DFT results

MgZn2O3 (space group Cmc21) was studied in r²SCAN, where its magnetic moment equals 0.0 μ_B/atom.